C substituting for N (site 2 of 3) in AlB6N7 [R3] (1 in 28) was studied in vdW-DF-cx (remark: doubtful: it includes the strain energy of another functional's geometry), where its substitution energy equals 5.05 eV.